First-principles data

formula & case & method & remark & E_seg(Si) relative to a mid-film site (negative means segregation is preferred) [eV per Si] \\
\hline
m-ZrO2 (-111) slab in vacuum (P21/c, 6 cation layers) & with 2 H2O taken up on each face, doped with 1 Si for Zr per 44 Å² cell, dopants in the outermost cation layer & r2SCAN+rVV10 & this method missed its lab check; includes a lasting rearrangement of the host & -1.335 \\
freestanding HfO2 membrane with (111) faces and 6 cation layers, derived from the polar oIII polymorph (Pca2_1) & polarization axis c, 1×2 in-plane supercell with 2 OH⁻ bound to the positively poled face and 2 H⁺ to the negatively poled face, 1 Si replacing Hf per 90 Å² in the latter's outermost cation layer & r2SCAN on r2SCAN+rVV10 geometries & the same calculation in r2SCAN+rVV10 missed its lab check & -1.487 \\